Simulation summary

[r²SCAN] a-InGaZnO4 (low density, 5.24 g/cc), In atom (bonded to 6 O; 3.98 Å from the defect) at an O vacancy (charge +2; the missing O was bonded to 1 Ga and 2 Zn; nearest metals Zn at 1.9 Å, Zn at 2.0 Å, Ga at 2.2 Å, Zn at 3.3 Å and Ga at 3.5 Å) (remark: not checked against measurements; a learned potential made the glass; without the cell's charged background, about 0.2 eV higher per unit of positive charge; with the core hole its sign may differ): initial-state In 1s core-level shift (CLS) from the mean In binding energy in the defect-free film = -0.19 eV, initial-state In 1s core-level binding energy shift relative to the same atom in the defect-free structure = 0.03 eV